Simulation summary

the CpIr(COD)/O2/H2 thermal ALD process for Ir on Ir(100) (doses: 10 Pa for 2 s then 100 Pa for 10 s then 100 Pa for 10 s, with 5 s purges, cod: 1,5-cyclooctadiene) was studied in a mean-field microkinetic model on rev-vdW-DF2 (worse than guessing on published processes) (remark: this model missed its lab check; the model has no sink for the precursor's carbon, so any that stays limits growth; the precursor may go on decomposing, so the real window may end far lower; the film may be impure), where its ALD window lower temperature limit, 50–400 °C scan equals 225 °C.

thermal Ru ALD on a Ru(10-15) surface with Ru(EtBz)(CHD) as precursor followed by O3 and finally H2 (doses: 10 Pa for 2 s then 100 Pa for 10 s then 100 Pa for 10 s, with 5 s purges, PhEt: ethylbenzene, chd: 1,3-cyclohexadiene) was studied in a mean-field microkinetic model on rev-vdW-DF2 (worse than guessing on published processes) (remark: this model missed its lab check; every site acts as a step edge in the model; the precursor already loosens a ligand as it lands; the model has no sink for the precursor's carbon, so any that stays limits growth; rests on which adsorbates are assumed to crowd each other; the precursor may go on decomposing, so the real window may end far lower; the film may be impure; by-products leave only because the model's crowding weakens their binding), where its ALD window lower temperature limit, 50–400 °C scan equals 175 °C.

thermal ALD of Pt on Pt(111) from Pt(CH2CHCH2)2, then HI, then H2 (doses: 10 Pa for 2 s then 100 Pa for 10 s then 100 Pa for 10 s, with 5 s purges) was studied in a mean-field microkinetic model on rev-vdW-DF2 (worse than guessing on published processes) (remark: this model missed its lab check; the precursor already loosens a ligand as it lands; the model has no sink for the precursor's carbon, so any that stays limits growth; the precursor may go on decomposing, so the real window may end far lower; the film may be impure; by-products leave only because the model's crowding weakens their binding; near this end, growth that counts as self-limited may still rise with the dose), where its ALD window lower temperature limit, 50–400 °C scan equals 250 °C.

thermal Rh ALD on Rh(211) using sequential pulses of Rh(EtCp)(chd), O3 and H2 (doses: 10 Pa for 2 s then 100 Pa for 10 s then 100 Pa for 10 s, with 5 s purges, chd: 1,3-cyclohexadiene) was studied in a mean-field microkinetic model on rev-vdW-DF2 (worse than guessing on published processes) (remark: this model missed its lab check; every site acts as a step edge in the model; the precursor already loosens a ligand as it lands; the model has no sink for the precursor's carbon, so any that stays limits growth; saturation is unsure, as dense layers rebuild the surface; the precursor may go on decomposing, so the real window may end far lower; the film may be impure; near this end, the cycles swing, perhaps falsely, and their mean is taken), where its ALD window lower temperature limit, 50–400 °C scan equals 150 °C.

Within a mean-field microkinetic model on RPBE//rev-vdW-DF2 (worse than guessing on published processes), MoSi2 thermal ALD using MoCl4 as the first precursor and SiH3Cl as the second, on the Mo/Si-terminated tetragonal MoSi2(110) substrate (doses: 10 Pa for 2 s then 100 Pa for 10 s, with 5 s purges) (remark: this model missed its lab check; some by-products' volatility is assumed; a dose's limit may be the assumed depth at some temperatures) is found to have an ALD window lower temperature limit, 50–400 °C scan of 175 °C and an upper temperature limit of the ALD window (scanned from 50 to 400 °C) of 400 °C.